Relaxed structures from a DFT study of OH adsorbed on bare amorphous Al2O3

They can include metastable forms and reference structures, such as a clean host or a free molecule. Learned potentials proposed many of the starting structures, and made any amorphous part.

A slab (Al36H7O58, net moment 1 μB), relaxed in r2SCAN+rVV10 with the first 52 atoms held:
101
Lattice="10.3634 0 0 -0.0736 10.699 0 0 0 27" pbc="T T F"
H 0.559 4.656 5
H 9.607 0.713 5.199
H 5.632 10.403 5.731
O 0.467 5.129 5.829
O 9.748 10.666 5.761
H 9.216 6.821 6.071
O 5.081 10.394 6.52
H 5.85 3.325 6.611
H 1.074 0.032 6.696
O 8.667 6.339 6.703
O 9.895 2.857 6.856
O 7.309 9.059 6.923
O 7.394 1.112 7.008
O 5.21 2.731 7.013
O 2.407 3.369 7.13
Al 9.449 4.684 7.081
Al 1.776 5.05 7.104
O 2.843 6.349 7.106
Al 8.641 10.293 7.097
O 1.708 0.529 7.281
Al 1.059 2.227 7.485
Al 5.694 1.061 7.626
O 7.882 4.029 7.639
O 9.609 8.793 7.656
Al 8.473 2.212 7.85
Al 5.698 9.097 7.78
Al 8.071 7.673 7.858
O 3.776 9.044 8.201
Al 3.864 3.176 8.336
O 0.419 4.942 8.326
O 9.387 0.712 8.424
Al 3.141 7.388 8.432
O 4.031 1.361 8.509
O 6.329 7.542 8.528
Al 2.936 10.63 8.5
O 5.972 10.427 8.972
Al 6.879 4.149 9.114
O 0.801 2.328 9.245
O 5.134 4.168 9.174
Al 10.305 8.272 9.16
O 1.593 7.613 9.329
O 9.011 7.104 9.36
O 7.605 2.534 9.503
O 2.728 4.054 9.619
Al 0.226 0.58 9.739
O 4.096 6.629 9.674
Al 0.954 4.024 9.782
O 1.936 10.629 9.955
O 7.274 5.504 10.122
Al 5.875 6.843 10.183
O 9.971 9.604 10.252
Al 4.009 4.947 10.604
Al 5.897 10.117 10.687
Al 8.945 6.009 10.769
Al 8.112 1.857 11.027
O 10.134 4.599 10.986
Al 1.893 7.2 11.049
O 9.798 1.361 11.174
O 6.259 8.387 11.172
O 7.308 0.334 11.427
O 0.175 7.327 11.52
O 4.433 3.452 11.642
O 2.472 5.631 11.591
O 5.212 5.876 11.65
O 4.419 10.555 11.607
Al 2.508 10.348 11.681
Al 10.115 8.984 11.887
O 2.658 8.501 11.951
O 2.293 1.403 12.353
O 7.63 2.662 12.548
O 8.57 5.849 12.498
O 0.829 10.198 12.517
Al 0.449 1.242 12.681
O 8.582 8.983 12.739
Al 3.515 2.509 12.825
Al 6.928 8.346 12.837
Al 9.912 4.591 12.882
Al 7.953 10.619 13.049
O 0.103 2.909 13.22
Al 2.441 5.399 13.341
Al 5.175 5.97 13.379
Al 4.839 10.662 13.389
O 4.941 1.736 13.604
O 6.424 9.923 13.615
Al 6.251 2.953 13.656
O 3.231 3.932 13.74
O 9.274 0.837 13.804
O 0.771 5.555 13.79
O 6.477 7.051 13.833
Al 2.79 8.322 13.781
O 3.591 6.659 13.897
Al 8.844 2.562 14.026
O 6.13 4.641 14.076
O 3.605 9.783 14.128
Al 7.796 5.746 14.153
O 8.805 4.268 14.383
Al 0.052 6.961 14.584
O 1.268 8.107 14.557
O 7.268 2.182 14.978
O 8.831 6.833 15.095
H 7.147 2.447 15.891

A slab (Al36H7O58, net moment 1 μB), relaxed in r2SCAN+rVV10 with the first 52 atoms held:
101
Lattice="10.3634 0 0 -0.0736 10.699 0 0 0 27" pbc="T T F"
H 0.559 4.656 5
H 9.607 0.713 5.199
H 5.632 10.403 5.731
O 0.467 5.129 5.829
O 9.748 10.666 5.761
H 9.216 6.821 6.071
O 5.081 10.394 6.52
H 5.85 3.325 6.611
H 1.074 0.032 6.696
O 8.667 6.339 6.703
O 9.895 2.857 6.856
O 7.309 9.059 6.923
O 7.394 1.112 7.008
O 5.21 2.731 7.013
O 2.407 3.369 7.13
Al 9.449 4.684 7.081
Al 1.776 5.05 7.104
O 2.843 6.349 7.106
Al 8.641 10.293 7.097
O 1.708 0.529 7.281
Al 1.059 2.227 7.485
Al 5.694 1.061 7.626
O 7.882 4.029 7.639
O 9.609 8.793 7.656
Al 8.473 2.212 7.85
Al 5.698 9.097 7.78
Al 8.071 7.673 7.858
O 3.776 9.044 8.201
Al 3.864 3.176 8.336
O 0.419 4.942 8.326
O 9.387 0.712 8.424
Al 3.141 7.388 8.432
O 4.031 1.361 8.509
O 6.329 7.542 8.528
Al 2.936 10.63 8.5
O 5.972 10.427 8.972
Al 6.879 4.149 9.114
O 0.801 2.328 9.245
O 5.134 4.168 9.174
Al 10.305 8.272 9.16
O 1.593 7.613 9.329
O 9.011 7.104 9.36
O 7.605 2.534 9.503
O 2.728 4.054 9.619
Al 0.226 0.58 9.739
O 4.096 6.629 9.674
Al 0.954 4.024 9.782
O 1.936 10.629 9.955
O 7.274 5.504 10.122
Al 5.875 6.843 10.183
O 9.971 9.604 10.252
Al 4.009 4.947 10.604
Al 8.913 5.976 10.735
Al 5.946 10.162 10.692
Al 8.148 1.927 11.034
O 10.032 4.512 10.956
Al 1.866 7.184 11.035
O 6.339 8.42 11.138
O 9.832 1.41 11.189
O 7.28 0.456 11.532
O 4.438 10.555 11.543
O 2.433 5.622 11.581
O 0.096 7.347 11.61
O 4.635 3.505 11.684
O 5.194 5.995 11.657
Al 2.578 10.394 11.668
O 2.583 8.547 11.83
Al 10.137 9.108 11.962
O 2.413 1.534 12.189
O 7.694 3.158 12.178
Al 0.665 1.407 12.517
O 8.589 5.938 12.536
O 0.833 10.37 12.531
Al 3.579 2.66 12.821
Al 6.045 3.26 12.79
Al 9.615 4.241 12.803
Al 6.889 8.365 12.83
O 8.567 9.077 12.848
Al 7.844 0.007 13.216
Al 4.836 0.041 13.336
O 0.069 2.741 13.419
Al 2.275 5.331 13.354
Al 5.028 6.063 13.376
O 5.074 1.804 13.475
O 0.552 5.329 13.544
Al 10.083 6.858 13.578
Al 2.575 8.364 13.649
O 6.263 9.855 13.601
O 3.034 3.907 13.837
O 6.024 4.652 13.9
O 3.41 6.711 13.867
O 6.441 7.063 13.857
O 3.371 9.895 13.892
O 0.899 8.049 13.982
Al 7.579 5.594 14.083
O 8.481 1.138 14.241
O 8.618 4.169 14.408
Al 9.29 2.543 14.837
O 8.855 6.593 14.963
O 9.899 2.361 16.404
H 10.323 3.06 16.896

A slab (Al36H7O58, net moment 1 μB), relaxed in r2SCAN+rVV10 with the first 52 atoms held:
101
Lattice="10.3634 0 0 -0.0736 10.699 0 0 0 27" pbc="T T F"
H 0.559 4.656 5
H 9.607 0.713 5.199
H 5.632 10.403 5.731
O 0.467 5.129 5.829
O 9.748 10.666 5.761
H 9.216 6.821 6.071
O 5.081 10.394 6.52
H 5.85 3.325 6.611
H 1.074 0.032 6.696
O 8.667 6.339 6.703
O 9.895 2.857 6.856
O 7.309 9.059 6.923
O 7.394 1.112 7.008
O 5.21 2.731 7.013
O 2.407 3.369 7.13
Al 9.449 4.684 7.081
Al 1.776 5.05 7.104
O 2.843 6.349 7.106
Al 8.641 10.293 7.097
O 1.708 0.529 7.281
Al 1.059 2.227 7.485
Al 5.694 1.061 7.626
O 7.882 4.029 7.639
O 9.609 8.793 7.656
Al 8.473 2.212 7.85
Al 5.698 9.097 7.78
Al 8.071 7.673 7.858
O 3.776 9.044 8.201
Al 3.864 3.176 8.336
O 0.419 4.942 8.326
O 9.387 0.712 8.424
Al 3.141 7.388 8.432
O 4.031 1.361 8.509
O 6.329 7.542 8.528
Al 2.936 10.63 8.5
O 5.972 10.427 8.972
Al 6.879 4.149 9.114
O 0.801 2.328 9.245
O 5.134 4.168 9.174
Al 10.305 8.272 9.16
O 1.593 7.613 9.329
O 9.011 7.104 9.36
O 7.605 2.534 9.503
O 2.728 4.054 9.619
Al 0.226 0.58 9.739
O 4.096 6.629 9.674
Al 0.954 4.024 9.782
O 1.936 10.629 9.955
O 7.274 5.504 10.122
Al 5.875 6.843 10.183
O 9.971 9.604 10.252
Al 4.009 4.947 10.604
Al 8.913 5.975 10.736
Al 5.945 10.161 10.692
Al 8.148 1.926 11.033
O 10.033 4.511 10.957
Al 1.867 7.185 11.035
O 6.338 8.419 11.138
O 9.832 1.411 11.189
O 7.282 0.454 11.53
O 4.438 10.554 11.543
O 2.434 5.623 11.582
O 0.098 7.348 11.61
O 4.638 3.502 11.679
O 5.194 5.994 11.657
Al 2.578 10.396 11.666
O 2.583 8.549 11.83
Al 10.14 9.108 11.962
O 2.413 1.535 12.188
O 7.693 3.152 12.18
Al 0.665 1.409 12.516
O 8.589 5.939 12.536
O 0.833 10.373 12.532
Al 3.581 2.66 12.818
Al 6.045 3.261 12.789
Al 9.62 4.244 12.807
Al 6.89 8.363 12.829
O 8.568 9.075 12.847
Al 7.846 0.006 13.211
Al 4.837 0.04 13.336
O 0.07 2.74 13.424
Al 2.277 5.332 13.358
Al 5.027 6.06 13.377
O 5.075 1.803 13.475
O 0.553 5.333 13.542
Al 10.084 6.862 13.577
Al 2.577 8.365 13.648
O 6.265 9.855 13.601
O 3.044 3.91 13.831
O 6.026 4.651 13.9
O 3.411 6.713 13.867
O 6.441 7.062 13.858
O 3.373 9.895 13.897
O 0.899 8.056 13.982
Al 7.582 5.592 14.085
O 8.494 1.124 14.247
O 8.621 4.17 14.406
Al 9.283 2.549 14.838
O 8.849 6.611 14.957
O 9.885 2.528 16.419
H 9.973 1.737 16.946
